First-principles data

Crystal	System	Functional	Remark	Result
Ru(C2H4)Cp(CO)2 adsorbed on Ru(10-15)	-	optB88-vdW//rev-vdW-DF2	the same calculation in rev-vdW-DF2 missed its lab check; some starts fell apart, so it may be short-lived	ΔE$_{form}$ (ref. Ru(s), CH$_{4}$(g), H$_{2}$O(g), H$_{2}$(g)) 6.94 eV
BHN(C(CH3)(NCH3))(CH3) adsorbed on Rh(111)	-	rev-vdW-DF2	this method missed its lab check; some starts fell apart, so it may be short-lived	formation energy with BH$_{3}$(g), NH$_{3}$(g), CH$_{4}$(g) and H$_{2}$(g) as reference species 0.58 eV
F occupying the oxygen site in underdense a-InGaZnO$_{4}$ (ρ = 4.75 g cm⁻³)	O site with d(O–Ga) = 1.81 Å and d(O–In) = 2.05, 2.21 Å in the defect-free cell, ε$_{F}$ at CBM, μ = ½E(F$_{2}$) and ½E(O$_{2}$)	DFT-HSE06	a learned potential made the glass; not checked against measurements; one site in one model; may include the glass's own relaxation	defect formation energy, q = +1 -0.23 eV; defect formation energy, q = -1 0.32 eV
CH2CHCH2 adsorbed on Ir(211)	-	optB88-vdW//rev-vdW-DF2	the same calculation in rev-vdW-DF2 missed its lab check	formation energy w.r.t. CH$_{4}$(g) + H$_{2}$(g) 0.83 eV